Calculated properties

Formula, Symmetry, Case, Method, Remark, Defect formation energy [eV]
aluminium monoxycarbide, No. 187, "neutral point defect V_O, 32-site supercell, all Δμ = 0 relative to the elemental phases", LDA, doubtful: it includes the strain energy of another functional's geometry, 5.99
MgAg2Al, Fm-3m, "neutral Ag vacancy, 32-atom cell, from the pure elements", MACE-MPA-0 (machine-learned potential), -, 0.58
ruthenium monoaluminide, No. 123, "neutral point defect V_Ru, -2.4% biaxial (001) strain, 32-atom supercell, Al-rich conditions", PBE, doubtful: it includes the strain energy of another functional's geometry, 0.22
VFeCoSi, F-43m, "neutral Co-on-V antisite, 32-atom cell, from the pure elements", PW91, doubtful: it includes the strain energy of another functional's geometry, 0.84
ordered Zr0.5Ti0.5N, No. 166, "neutral point defect V_N (next to 3 Ti and 3 Zr), 32-site supercell, all Δμ = 0 relative to the elemental phases", r2SCAN, doubtful: it includes the strain energy of another functional's geometry, 3.26
Ta3Nb2C5, C2/m, "neutral C vacancy (site 2 of 3), 30-atom cell, from the pure elements", LDA, -, 0.43
CdBa3F8, No. 6, "neutral point defect V_Ba (site 1 of 3), 24-site supercell, all Δμ = 0 relative to the elemental phases", PW91, doubtful: it includes the strain energy of another functional's geometry, 12.32
SiGe7, Cmm2, "neutral Si-on-Ge antisite (site 2 of 4), under -1% of biaxial strain in the (110) plane, 32-atom cell, Si-rich", PET-MAD-S 1.6+D3(BJ) (machine-learned potential), -, 0.01